Simulation summary

rev-vdW-DF2 predicts that PH3 on a NiSi(010) surface terminated by both Ni and Si atoms (indexed with b < a < c) has a zero-point energy change on adsorption of 0.09 eV, a net Bader charge on the adsorbate of 0.11 e, a work function change on adsorption (one adsorbate per 1.16 nm²) of -0.50 eV and a highest harmonic wavenumber of the adsorbate of 2335 cm-1. rev-vdW-DF2 predicts that HCl adsorbed on Si-terminated ZrSi2(021) (axes c < a < b) (remark: some starts fell apart, so it may be short-lived) has a zero-point energy change on adsorption of 0.04 eV, a net Bader charge on the adsorbate of -0.06 e, a work function change on adsorption (one adsorbate per 0.92 nm²) of -0.45 eV and a highest harmonic wavenumber of the adsorbate of 2582 cm-1. rev-vdW-DF2 gives Co(CO)4 on Co(0001) (remark: a ligand is bound by another atom than usual) a zero-point energy change on adsorption of -0.09 eV, a net Bader charge on the adsorbate of -1.70 e, a work function change on adsorption (one adsorbate per 0.85 nm²) of 0.52 eV and a highest harmonic wavenumber of the adsorbate of 1547 cm-1. rev-vdW-DF2 gives C2H6 adsorbate on Al3Ta(110), Al-terminated a zero-point energy change on adsorption of 0.01 eV, a net Bader charge on the adsorbate of -0.05 e, a work function change on adsorption (one adsorbate per 1.4 nm²) of -0.05 eV and a highest harmonic wavenumber of the adsorbate of 3007 cm-1. rev-vdW-DF2 predicts that cyclo-CH2CH2CH2CH2CH2CH2_ads at the W(110) surface has a zero-point energy change on adsorption of -0.08 eV, a net Bader charge on the adsorbate of -0.03 e, a work function change on adsorption (one adsorbate per 1.14 nm²) of -0.77 eV and a highest harmonic wavenumber of the adsorbate of 2976 cm-1. rev-vdW-DF2 gives CH3CH2CH3 on the mixed cobalt/silicon-terminated CoSi (100) surface a zero-point energy change on adsorption of -0.02 eV, a net Bader charge on the adsorbate of 0.01 e, a work function change on adsorption (one adsorbate per 1.17 nm²) of -0.33 eV and a highest harmonic wavenumber of the adsorbate of 3004 cm-1. rev-vdW-DF2 gives CH2CHCHCO on Rh(111) a zero-point energy change on adsorption of 0.04 eV, a net Bader charge on the adsorbate of -0.46 e, a work function change on adsorption (one adsorbate per 1.01 nm²) of -0.49 eV and a highest harmonic wavenumber of the adsorbate of 3084 cm-1. rev-vdW-DF2 gives SiH3OH on the Ru/Si-terminated CsCl-type RuSi(110) surface a zero-point energy change on adsorption of -0.01 eV, a net Bader charge on the adsorbate of 0.13 e, a work function change on adsorption (one adsorbate per 0.97 nm²) of 0.06 eV and a highest harmonic wavenumber of the adsorbate of 3659 cm-1. rev-vdW-DF2 gives cyclo-CH2CH2CH2CHCH_ads at the Mo(110) surface a zero-point energy change on adsorption of -0.06 eV, a net Bader charge on the adsorbate of -0.79 e, a work function change on adsorption (one adsorbate per 1.12 nm²) of -0.63 eV and a highest harmonic wavenumber of the adsorbate of 2998 cm-1. rev-vdW-DF2 predicts that CH3NCH2 adsorbed on Si-terminated TiSi(210) (axes b < c < a) has a zero-point energy change on adsorption of 0.04 eV, a net Bader charge on the adsorbate of -1.09 e, a work function change on adsorption (one adsorbate per 0.97 nm²) of -0.64 eV and a highest harmonic wavenumber of the adsorbate of 3018 cm-1. rev-vdW-DF2 gives the adsorbed CH3NCH2 species on the N-terminated (10-11) facet of ε-phase TaN a zero-point energy change on adsorption of 0.05 eV, a net Bader charge on the adsorbate of -0.92 e, a work function change on adsorption (one adsorbate per 1.12 nm²) of -0.32 eV and a highest harmonic wavenumber of the adsorbate of 3026 cm-1. rev-vdW-DF2 predicts that AlH(CH3)F adsorbed on Al/Ir-terminated IrAl(110) (remark: a bond is so stretched that an adsorbate may be little more than its pieces) has a zero-point energy change on adsorption of 0.04 eV, a net Bader charge on the adsorbate of 0.32 e, a work function change on adsorption (one adsorbate per 1.02 nm²) of -0.15 eV and a highest harmonic wavenumber of the adsorbate of 3012 cm-1. rev-vdW-DF2 predicts that SiF2 adsorbate on PtSi(011) with Si termination, indexed with axes b < a < c has a zero-point energy change on adsorption of 0.06 eV, a net Bader charge on the adsorbate of 0.27 e, a work function change on adsorption (one adsorbate per 1.58 nm²) of 0.24 eV and a highest harmonic wavenumber of the adsorbate of 842 cm-1. rev-vdW-DF2 gives RhCl3 adsorbed on Si-terminated MnP-type RhSi(011) (axes b < a < c) (remark: some starts fell apart, so it may be short-lived) a zero-point energy change on adsorption of 0.02 eV, a net Bader charge on the adsorbate of -1.63 e, a work function change on adsorption (one adsorbate per 1.58 nm²) of 0.46 eV and a highest harmonic wavenumber of the adsorbate of 294 cm-1. rev-vdW-DF2 gives HF adsorbate on Ni-terminated δ-Ni2Si(100) (lattice axes b < a < c) a zero-point energy change on adsorption of 0.03 eV, a net Bader charge on the adsorbate of -0.06 e, a work function change on adsorption (one adsorbate per 1.05 nm²) of 0.12 eV and a highest harmonic wavenumber of the adsorbate of 3400 cm-1. rev-vdW-DF2 gives atomic I adsorbed on Si/Ti-terminated C54-TiSi2(131) (axes a < b < c) a zero-point energy change on adsorption of 0.01 eV, a net Bader charge on the adsorbate of -0.49 e, a work function change on adsorption (one adsorbate per 1.11 nm²) of 0.49 eV and a highest harmonic wavenumber of the adsorbate of 132 cm-1. rev-vdW-DF2 gives Al(CH3CH(CH2)CH3)3 adsorbed on Al-terminated θ-CuAl2(001) (remark: some starts fell apart, so it may be short-lived) a zero-point energy change on adsorption of 0 eV, a net Bader charge on the adsorbate of -0.31 e, a work function change on adsorption (one adsorbate per 1.83 nm²) of -0.12 eV and a highest harmonic wavenumber of the adsorbate of 3007 cm-1. rev-vdW-DF2 gives AlH3(N(CH3)3) adsorbed on Al-terminated γ-TiAl(110) a zero-point energy change on adsorption of 0.04 eV, a net Bader charge on the adsorbate of -1.25 e, a work function change on adsorption (one adsorbate per 1.37 nm²) of -1.29 eV and a highest harmonic wavenumber of the adsorbate of 3055 cm-1. rev-vdW-DF2 predicts that Al(Me-amd)Cl2 on the Al/Sc-terminated Al3Sc(111) surface (Me-amd: N,N'-dimethylacetamidinate) (remark: a pose with a barely broken bond is lower; some starts fell apart, so it may be short-lived) has a zero-point energy change on adsorption of 0.01 eV, a work function change on adsorption (one adsorbate per 1.16 nm²) of -0.41 eV and a highest harmonic wavenumber of the adsorbate of 3074 cm-1. rev-vdW-DF2 gives Al(CH3CH(CH2)CH3)Cl2 on the Al/Rh-terminated RhAl(110) surface a zero-point energy change on adsorption of -0.02 eV, a net Bader charge on the adsorbate of -0.09 e, a work function change on adsorption (one adsorbate per 1.01 nm²) of -0.06 eV and a highest harmonic wavenumber of the adsorbate of 2991 cm-1. rev-vdW-DF2 gives MoF4 adsorbate on Mo3Si(110), Si-terminated (remark: a bond is so stretched that an adsorbate may be little more than its pieces) a zero-point energy change on adsorption of 0.05 eV, a net Bader charge on the adsorbate of -1.98 e, a work function change on adsorption (one adsorbate per 1.35 nm²) of 0.79 eV and a highest harmonic wavenumber of the adsorbate of 608 cm-1. rev-vdW-DF2 predicts that HI on the mixed cobalt/silicon-terminated CoSi2 (110) surface (remark: some starts fell apart, so it may be short-lived) has a zero-point energy change on adsorption of 0.03 eV, a net Bader charge on the adsorbate of 0.11 e, a work function change on adsorption (one adsorbate per 1.21 nm²) of -0.47 eV and a highest harmonic wavenumber of the adsorbate of 2065 cm-1. rev-vdW-DF2 gives Al(Me-amd)(CH3)2 adsorbed on Al-terminated RuAl(100) (Me-amd: N,N'-dimethylacetamidinate) a zero-point energy change on adsorption of 0.02 eV, a net Bader charge on the adsorbate of -1.91 e, a work function change on adsorption (one adsorbate per 1.07 nm²) of -0.16 eV and a highest harmonic wavenumber of the adsorbate of 3043 cm-1. rev-vdW-DF2 gives SiO adsorbate on IrSi(011) with Si termination, indexed with axes b < a < c a zero-point energy change on adsorption of 0.06 eV, a net Bader charge on the adsorbate of -0.19 e, a work function change on adsorption (one adsorbate per 1.57 nm²) of 0.08 eV and a highest harmonic wavenumber of the adsorbate of 721 cm-1.